- K2RaF4 (#141): r2SCAN with spin–orbit coupling valence spin splitting 0.00 meV, valence spin splitting coefficient α 0.00 eV Å, conduction spin splitting 0.00 meV, conduction spin splitting coefficient α 0.00 eV Å
- Am(BH4)2 (Fdd2): r2SCAN magnetisation 0.73 T